According to transition-state theory on HSE06-D3(BJ)//r²SCAN+rVV10, the reaction [C4H9O3P]H* + Ru(EtCp)(dmpd) → [C4H9O3P]Ru(EtCp)* + Hdmpd (Ru(EtCp)(dmpd) = (2,4-dimethylpentadienyl)(ethylcyclopentadienyl)ruthenium) at a full inhibitor layer of butylphosphonic acid (bound by BuPO3H2 + OH* → PC4H10O3* + H2O; 3.4 per nm²) on amorphous SiO2 with 4.1 OH per nm² (1.45 nm² cell, gas at 10 Pa) (remark: not checked against measurements; one patch of a glass that a learned potential made; the separated products may be too high; the slab has a lower form; with estimated vibrations) has a log10 k_des (k_des in s⁻¹) for the gaseous product at 250 °C of 5.7. According to transition-state theory on r²SCAN+rVV10, the reaction MoOF3* + H2 → MoHOF2* + HF on disordered RuO2 layer on Ru(0001), with 3.8 OH per nm² (a model of ruthenium's native oxide), carrying the product of O-H* + MoOF4 → O-MoOF3* + HF (in-plane cell area 1.57 nm², pressure of the gas 10 Pa) (remark: not checked against measurements; one patch of a glass that a learned potential made) has a log10 k_des (k_des in s⁻¹) for the gaseous product at 250 °C of 12.9 and a log10 of the probability of reaction per gas-surface collision at 250 °C of -17.0. According to transition-state theory on ωB97M-V//r²SCAN+rVV10, the reaction Ge-H* + Hf(NEtMe)4 → Ge-Hf(NEtMe)3* + HNEtMe (Hf(NEtMe)4 = tetrakis(ethylmethylamido)hafnium) on hydrogen-passivated Si₀.₅Ge₀.₅(100)-(2×1) surface with a single H on every dimer atom (in-plane cell area 1.22 nm², pressure of the gas 10 Pa) (remark: not checked against measurements; one random arrangement of the alloy) has a log10 k_des (k_des in s⁻¹) for the gaseous product at 250 °C of 13.0. At the transition-state theory on HSE06-D3(BJ)//r²SCAN+rVV10 level, the reaction [C4H10O3P]H* + Ru(EtCp)2 → [C4H10O3P]Ru(EtCp)* + EtCpH (Ru(EtCp)2 = bis(ethylcyclopentadienyl)ruthenium) at a full inhibitor layer of butylphosphonic acid (bound by BuPO3H2 + OH* → PC4H10O3* + H2O; 4.5 per nm²), less one molecule per cell, on hydroxylated monoclinic ZrO2(-111), with 4.5 bridging OH per nm² (1.33 nm² cell, gas at 10 Pa) (remark: not checked against measurements; the reference layer relaxed to a lower form; with estimated vibrations) shows a log10 k_des (k_des in s⁻¹) for the gaseous product at 250 °C of 10.4. According to transition-state theory on r²SCAN+rVV10, the reaction C8H20NSi* + H2O → SiMe2(nBu)(NMe2) + OH* at a full inhibitor layer of butyl(dimethylamino)dimethylsilane (bound by SiMe2(nBu)(NMe2) → SiC8H20N* + ½ H2; 1.9 per nm²) on bare Ru(0001) surface (in-plane cell area 1.57 nm², pressure of the gas 10 Pa) (remark: this method missed its lab check on layers' densities and losses) has a log10 k_des (k_des in s⁻¹) for the gaseous product at 250 °C of 8.3 and a log10 of the probability of reaction per gas-surface collision at 250 °C of -7.4. At the transition-state theory on ωB97M-V//r²SCAN+rVV10 level, the reaction Cl* + Hf(NEtMe)4 → NEtMe* + HfCl(NEtMe)3 (Hf(NEtMe)4 = tetrakis(ethylmethylamido)hafnium) on β-Si₃N₄(0001) terminated with 6.0 Cl/nm² and 6.0 NH/nm² (in-plane cell area 1.50 nm², pressure of the gas 10 Pa) (remark: not checked against measurements) shows a log10 k_des (k_des in s⁻¹) for the gaseous product at 250 °C of 12.6. According to transition-state theory on optB88-vdW//r²SCAN+rVV10, the reaction O-H* + Ru(EtCp)(dmpd) → O-Ru(EtCp)* + Hdmpd (Ru(EtCp)(dmpd) = (2,4-dimethylpentadienyl)(ethylcyclopentadienyl)ruthenium) on a-Ta₂O₅ with an OH site density of 4.7 sites/nm² (in-plane cell area 1.27 nm², pressure of the gas 10 Pa) (remark: not checked against measurements; one patch of a glass that a learned potential made; the slab has a lower form) has a log10 k_des (k_des in s⁻¹) for the gaseous product at 250 °C of 2.2. According to transition-state theory on optB88-vdW//r²SCAN+rVV10, the reaction [O]* + Ru(tmm)(CO)3 → [O]Ru(tmm)(CO)2* + CO (Ru(tmm)(CO)3 = tricarbonyl(trimethylenemethane)ruthenium) at a full inhibitor layer of acetic acid (bound by AcOH → C2H3O* + O* + ½ H2; 3.9 per nm²), less one molecule per cell, on bare Mo(110) surface (in-plane cell area 1.54 nm², pressure of the gas 10 Pa) (remark: not checked against measurements; with estimated vibrations) has a log10 k_des (k_des in s⁻¹) for the gaseous product at 250 °C of -0.2. At the transition-state theory on optB88-vdW//r²SCAN+rVV10 level, the reaction O-H* + SiH3(nBu) → O-SiH2(nBu)* + H2 (SiH3(nBu) = butylsilane) on a-HfO₂ with an OH site density of 6.7 sites/nm² (in-plane cell area 1.19 nm², pressure of the gas 10 Pa) (remark: not checked against measurements; one patch of a glass that a learned potential made) shows a log10 k_des (k_des in s⁻¹) for the gaseous product at 250 °C of 13.0. According to transition-state theory on r²SCAN+rVV10, the reaction CHO2* + H2O → HCOOH + OH* at a full inhibitor layer of HCOOH (bound by HCOOH → CHO2* + ½ H2; 7.4 per nm²) on bare W(110) (1.48 nm² cell, gas at 10 Pa) (remark: this method missed its lab check on layers' densities and losses) has a log10 k_des (k_des in s⁻¹) for the gaseous product at 250 °C of 5.8 and a log10 of the probability of reaction per gas-surface collision at 250 °C of -10.8. At the transition-state theory on r²SCAN+rVV10 level, the reaction O-H* + InMe3 → O-InMe2* + CH4 (InMe3 = trimethylindium) at a full inhibitor layer of (dimethylamino)trimethylsilane (bound by SiMe3(NMe2) + H* → SiC3H9* + C2H7N; 2.7 per nm²), less one molecule per cell, on a-Al₂O₃ with an OH site density of 7.2 sites/nm² (in-plane cell area 1.11 nm², pressure of the gas 10 Pa) (remark: not checked against measurements; one patch of a glass that a learned potential made; the slab has a lower form; with estimated vibrations) shows a log10 k_des (k_des in s⁻¹) for the gaseous product at 250 °C of 12.1 and a log10 of the probability of reaction per gas-surface collision at 250 °C of -2.0. At the transition-state theory on r²SCAN+rVV10 level, the reaction [CHO2]* + Ru(tmm)(CO)3 → [CHO2]Ru(tmm)(CO)2* + CO (Ru(tmm)(CO)3 = tricarbonyl(trimethylenemethane)ruthenium) at a full inhibitor layer of HCOOH (bound by HCOOH → CHO2* + ½ H2; 6.7 per nm²), less one molecule per cell, on bare Cu(111) surface (in-plane cell area 1.48 nm², pressure of the gas 10 Pa) (remark: not checked against measurements; with estimated vibrations) shows a log10 k_des (k_des in s⁻¹) for the gaseous product at 250 °C of 4.5 and a log10 of the probability of reaction per gas-surface collision at 250 °C of -13.3. According to transition-state theory on r²SCAN+rVV10, the reaction Mo(NtBu)2(NMe2)* + H2 → MoH(NtBu)2* + HNMe2 on wurtzite CoO(0001) with 5.7 bridging OH per nm² (a model of cobalt's native oxide), carrying the product of O-H* + Mo(NtBu)2(NMe2)2 → O-Mo(NtBu)2(NMe2)* + HNMe2 (in-plane cell area 1.40 nm², pressure of the gas 10 Pa) (remark: not checked against measurements; the reference surface relaxed to a lower form; with estimated vibrations) has a log10 k_des (k_des in s⁻¹) for the gaseous product at 250 °C of 7.4 and a log10 of the probability of reaction per gas-surface collision at 250 °C of -13.2. According to transition-state theory on r²SCAN+rVV10, the reaction Ru(CO)3(chd·H)* + H2 → RuH(CO)3* + chd·H2 on amorphous TiO2 with 4.1 OH per nm², carrying the product of O-H* + Ru(chd)(CO)3 → O-Ru(CO)3(chd·H)* (in-plane cell area 1.46 nm², pressure of the gas 10 Pa) (remark: not checked against measurements; one patch of a glass that a learned potential made) has a log10 k_des (k_des in s⁻¹) for the gaseous product at 250 °C of 9.6 and a log10 of the probability of reaction per gas-surface collision at 250 °C of -11.5. At the transition-state theory on r²SCAN+rVV10 level, the reaction C4H10N* → C4H9N + H* at a full inhibitor layer of butylamine (bound by BuNH2 → C4H10N* + ½ H2; 5.6 per nm²) on bare TiN(100) slab (1.78 nm² of surface per supercell) (remark: this method missed its lab check on layers' densities and losses) shows a log10 k_des (k_des in s⁻¹) for the gaseous product at 250 °C of 6.7. At the transition-state theory on r²SCAN+rVV10 level, the reaction Ru(CO)3(tmm·H)* + H2 → RuH(CO)3* + tmm·H2 on amorphous MoO3 with 4.1 OH per nm² (a model of molybdenum's native oxide), carrying the product of O-H* + Ru(tmm)(CO)3 → O-Ru(CO)3(tmm·H)* (in-plane cell area 1.46 nm², pressure of the gas 10 Pa) (remark: not checked against measurements; one patch of a glass that a learned potential made) shows a log10 k_des (k_des in s⁻¹) for the gaseous product at 250 °C of 10.1 and a log10 of the probability of reaction per gas-surface collision at 250 °C of -13.7.